DFT results

LiMnIrO6 (space group P312), (11-20) surface, 10.0 Å film by r2SCAN -> largest spin moment on one atom 2.594 μB